Computed values

When rhombohedral BiNi2O6Sn (R3) is calculated with r2SCAN+U, the formation energy is -1.4 eV per atom.

When tetragonal Ga4InSr2Zn3 (P-4m2) is calculated with DFT (r2SCAN), the states at the Fermi level is 0.29 per eV per atom.

We ran r2SCAN with spin–orbit coupling on BeS (P-3m1) and found that its valence spin splitting is 0.00 meV, its valence spin splitting coefficient α is 0.00 eV Å, its conduction spin splitting is 0.00 meV and its conduction spin splitting coefficient α is 0.00 eV Å.

When orthorhombic SnTi12Zn3 (Pmmm) is calculated with DFT (r2SCAN), the electrons per atom (filled shells, Sn 5p) is 3.3 and the band centre from the Fermi level (filled shells, Sn 5p) is -3.26 eV.

We ran r2SCAN+U+rVV10 on orthorhombic Br4In2V (Pbam) and found that its mean Bader basin volume (In) is 32.0 Å³, its mean Bader basin volume (V) is 12.4 Å³ and its mean Bader basin volume (Br) is 32.7 Å³.

When monoclinic DyNa2Te4Tm (P2/m) is calculated with r2SCAN+rVV10, the nearest neighbours (Tm–Te) is 3.05 Å, the nearest neighbours (Dy–Te) is 3.07 Å and the nearest neighbours (Na–Te) is 3.19 Å.

When Ra2GaGeN (P21/m) is calculated with hybrid DFT (HSE06), the calculated least direct gap is 0.75 eV, the calculated band gap with spin-orbit coupling is 0.48 eV and the calculated least direct gap with spin-orbit coupling is 0.74 eV.

When Fe(BF4)F (C2/c) is calculated with r2SCAN+U, the largest spin moment within a sphere is 3.38 μB, the mean spin splitting in the top 1 eV of filled states is 0.024 eV, the mean spin splitting in the bottom 1 eV of empty states is 0.021 eV and the best other order less best altermagnet is -0.2 meV per magnetic atom.